First-principles data

* Mg₁₄GaSb (space group P6̄m2): r2SCAN formation enthalpy 0.0 eV atom⁻¹
* Sc3HfGa4 (space group Pmma): r2SCAN formation enthalpy -0.6 eV atom⁻¹